According to DFT-LDA, the (100) surface of TiMo3CN [Imm2] (4.3 Å film) has a calculated band gap E_g of 0.00 eV. As measured, HfO2 (phase not stated) has an electron affinity of 2.7 eV. At the r2SCAN meta-GGA level, a (100) slab of hafnia (HfO₂) [Pca2₁] (7.9 Å film) shows a CBM depth below vacuum of 2.89 eV.